Calculated properties

[r2SCAN meta-GGA] vanadium gallium tin carbide V4GaSnC2 [P-6m2, No. 187], on the lattice of V4GaGeC2: lowest optical phonon frequency at Γ (imaginary shown as negative) = 100.7 1/cm
[DFT (PBEsol)] CsRbHOI [Cm]: D_calc = 3.834 g/cc, average nearest-neighbor distance ⟨dNN⟩ = 2.121 angstrom, length of lattice vector a = 15.03 angstrom, b-axis lattice constant = 4.545 angstrom, c = 4.618 angstrom, angle between the a and c axes of the conventional cell = 95.98 deg
[DFT (PBEsol)] Au4Cu3 [I4/mmm]: C33 = 169.8 GPa, C44 = 70.32 GPa, Poisson's ratio (Voigt–Reuss–Hill average) = 0.427, aggregate compressional wave velocity VP = 3.589 km s⁻¹, polycrystalline transverse sound velocity = 1.283 km s⁻¹, θD^el = 177.6 K
[HSE06 hybrid DFT] intermetallic HfV5 [Cmmm, No. 65], on the lattice of NbV5: theoretical bandgap = 0.00 eV
[mBEEF] Al3P2As [Imm2, No. 44], +1.5% biaxial strain in the (100) plane, other dimensions held: theoretical bandgap = 2.01 eV
[DFT-LDA] ordered BaZr0.5Ti0.5O3 [Fm-3m, No. 225]: mean electronic dielectric constant ε∞ = 5.723, long-wavelength index of refraction (isotropic average) = 2.392, linear birefringence (e-ray index minus o-ray index) = 0.000
[GW (G0W0 from PBEsol)] PbGe2S6 [Fdd2, No. 43] (remark: doubtful: the result may owe much to the strain of another method's geometry): theoretical bandgap = 1.26 eV
[Stillinger-Weber (force field)] Hg6SSe2Te3 [P3m1, No. 156]: lowest optical phonon frequency at Γ (imaginary shown as negative) = 19.66 1/cm
[DFT (PBEsol)] ordered ScSe0.5S0.5 [R-3m, No. 166]: electron-phonon resistivity at 300 K = 35.5 micro-ohm cm
[DFT (PBEsol)] LiGeNO [Pmmn, No. 59]: V/N = 8.7 A^3/atom
[r²SCAN+rVV10] intermetallic Sc3Co [P6_3/mmc, No. 194], on the lattice of Sc3Sn: theoretical bandgap = 0.00 eV
[GW (G0W0 from r²SCAN)] 8H-ZnS [P63mc], +1.6% biaxial strain in the (11-20) plane: theoretical bandgap = 3.44 eV [lab value: unstrained ZnS (8H, P63mc): band gap 3.83 eV]
[r2SCAN meta-GGA] zinc-blende gallium nitride, -3% uniaxial strain along [111]: theoretical Eg (direct) = 2.057 eV [lab value: unstrained GaN (cubic, F-43m): band gap 3.3 eV]
[DFT-LDA] MgCd2AsClI2 [Pm, No. 6]: me* = 0.18 m₀
[DFT (PBEsol)] Ba4PBiO [I4mm, No. 107]: lowest optical phonon frequency at Γ (imaginary shown as negative) = 25.19 1/cm
[DFT (PBEsol)] intermetallic SrMgMnPt2 [I-4m2, No. 119] (remark: not the ground state): C13 = 75.14 GPa, C33 = 151.2 GPa, C44 = 36.25 GPa, maximum spin magnetic moment on a single atom = 3.844 μB, Poisson's ratio (Voigt–Reuss–Hill average) = 0.330, aggregate compressional wave velocity VP = 3.788 km s⁻¹
[DFT (PBEsol)] cesium potassium cobalt hydride Cs2KCoH6 [Fm-3m, No. 225]: theoretical Eg (direct) = 1.646 eV
[r²SCAN+SOC] chromium monocarbide [Fm-3m, No. 225], +1.6% biaxial strain in the (110) plane: net spin moment = 0.95 μ_B/atom
[GW (G0W0 from HSE06)] rubidium sodium magnesium oxide RbNaMgO2 [C2/c, No. 15], +3% biaxial strain in the (001) plane, other dimensions held: theoretical bandgap = 5.10 eV
[rSCAN] HgSb2Te2Cl2 [C2/m, No. 12] (remark: doubtful: it includes the strain energy of another functional's geometry): enthalpy of formation = -0.41 eV atom⁻¹
[MACE-MPA-0 (machine-learned potential)] intermetallic CoNiAl2 [Cm, No. 8]: lowest optical phonon frequency at Γ (imaginary shown as negative) = 140.2 1/cm
[PET-MAD-S 1.6+D3(BJ) (machine-learned potential)] PtCl3I [C2/m, No. 12], +2.4% biaxial strain in the (001) plane (remark: doubtful): strain-induced change in total energy = 4.403 meV atom⁻¹, mean in-plane stress σ∥ (positive = tensile) = 1.179 GPa
[r2SCAN meta-GGA] intermetallic Ti4AgAl3 [I4/mmm, No. 139], on the lattice of Sc4AgAl3: average nearest-neighbor distance ⟨dNN⟩ = 2.933 angstrom, avg. NN distance at the Ti site (8 neighbors) = 2.943 angstrom
[r2SCAN meta-GGA] rubidium magnesium bismuth chloride RbMgBiCl6 [P312, No. 149]: enthalpy of formation = -1.77 eV atom⁻¹